Computed values

r²SCAN+rVV10 gives the reaction Si-Si + H2S → Si-SH + H-Si of one molecule with one Si-Si bond in hydrogenated amorphous SiC with 42 atomic percent hydrogen (simulated as Si40C44H60) (encounter complex, one 2.47 Å Si–Si bond taken as typical, attacked Si bonded to 3 C and 1 Si, leaving Si to 3 C and 1 Si angled at 101°, 110°, 119° from the bond) (remark: the glass is a bond-switching model) a separation between the attacked Si and the departing Si of 2.61 Å, a Si–S_mol distance at the attacked Si of 2.45 Å, a S(molecule)–H(transferred) distance of 1.37 Å and a d(Si_leaving–H_transferred) of 4.06 Å.